DFT results

## tetragonal ordered Ba₀.₅Sr₀.₅ZrO₃ (P4/mmm), +0.8% axial strain in the [100] direction
PBE results
remark: doubtful
hole effective mass (harmonic mean over directions): 1.199 m_0

## BiInSb₄Se₆Te₃, freestanding sheet, +1.2% in-plane biaxial strain
PBEsol results
hole effective mass (harmonic mean over directions): 0.566 m_0
E_strained − E_unstrained: 2.014 meV per atom
avg. in-plane σ2D (tension > 0): 0.935 N/m

## trigonal ordered WS₀.₂₅Se₁.₇₅ (P3m1)
rev-vdW-DF2 results
hole effective mass (harmonic mean over directions): 1.079 m_0

## Na2O (Pn-3m), at 2 GPa
LDA results
remark: doubtful
hole effective mass (harmonic mean over directions): 0.767 m_0

## triclinic In₂ScYN₄ (P1̄)
PBE results
remark: doubtful
hole effective mass (harmonic mean over directions): 0.608 m_0

## Cd10SSe9 (Cm), +4.5% shear strain between [010] and [100]
r2SCAN results
hole effective mass (harmonic mean over directions): 0.262 m_0

## ZrS2 (P21/c), +1.5% uniaxial strain along [001]
GFN1-xTB (tight binding) results
hole effective mass (harmonic mean over directions): 0.729 m_0
E_strained − E_unstrained: 0.710 meV per atom
uniaxial stress (tension positive): 0.761 GPa

## Ba2SrSn3O9 (P2/m), on the lattice of Ba2SrTi3O9
r2SCAN results
remark: doubtful
hole effective mass (harmonic mean over directions): 1.167 m_0

## LiGaSiO4 (C2/m), at 12 GPa
r2SCAN results
remark: doubtful
hole effective mass (harmonic mean over directions): 1.637 m_0

## cubic BaZrO3 (Pm-3m), +2.4% uniaxial strain along [111], other dimensions held
GLLB-SC results
remark: doubtful
hole effective mass (harmonic mean over directions): 1.453 m_0

## RbLiMgF4 (P4/mmm), at 8 GPa
r2SCAN results
hole effective mass (harmonic mean over directions): 2.427 m_0

## monoclinic CuLi₂TeS₃I (Cm), (010) plane strained biaxially by +2%
PBE results
hole effective mass (harmonic mean over directions): 0.746 m_0
E_strained − E_unstrained: 2.513 meV per atom

## BaMoS4 (I41/a), -1% uniaxial strain along [001]
TPSS results
hole effective mass (harmonic mean over directions): 1.280 m_0

## monoclinic ordered Ge₀.₂Si₀.₈ (C2/m), +3% axial strain in the [010] direction
PBE results
hole effective mass (harmonic mean over directions): 0.193 m_0
E_strained − E_unstrained: 8.421 meV per atom
uniaxial stress (tension positive): 4.249 GPa

## monoclinic Bi₂As₄SeTe₈ (Cm)
r²SCAN+rVV10 results
hole effective mass (harmonic mean over directions): 0.205 m_0

## tetragonal Ti₂La₃N₃O₄ (I4̄m2)
LDA results
hole effective mass (harmonic mean over directions): 0.548 m_0

## Ge4SSe7 (C2), +1.5% biaxial strain in the (010) plane, other dimensions held
r2SCAN results
remark: doubtful
hole effective mass (harmonic mean over directions): 0.558 m_0

## tetragonal CsBrF (I4/mmm), under biaxial strain of +1.5% in the (001) plane, other dimensions fixed
PBE results
remark: doubtful
hole effective mass (harmonic mean over directions): 3.200 m_0

## trigonal ordered ZnSe₀.₅Te₀.₅ (P3m1)
r2SCAN results
hole effective mass (harmonic mean over directions): 0.277 m_0

## tetragonal TaRbCs₂S₈ (I4̄2m)
LDA results
hole effective mass (harmonic mean over directions): 1.381 m_0
shear modulus (VRH average): 10.89 GPa
Young's modulus E in the Hill approximation: 28.41 GPa
elastic stiffness coefficient c11: 48.52 GPa
elastic stiffness coefficient c12: 19.17 GPa

## monoclinic ordered GaP₀.₅As₀.₅ (Cm), (100) plane strained biaxially by -1%
LDA results
hole effective mass (harmonic mean over directions): 0.158 m_0
E_strained − E_unstrained: 2.409 meV per atom
avg. in-plane stress (+ = tension): -1.795 GPa

## monoclinic ordered MgSn₀.₅Ge₀.₅N₂ (Pc)
PBE results
hole effective mass (harmonic mean over directions): 0.527 m_0

## W₃S₄Se₂, freestanding sheet, +2.4% in-plane biaxial strain
GLLB-SC results
hole effective mass (harmonic mean over directions): 1.452 m_0

## monoclinic Ga₃Sc₂Y₃N₈ (Cm), at the lattice parameters of Y₃Sc₂In₃N₈
PBEsol results
hole effective mass (harmonic mean over directions): 0.509 m_0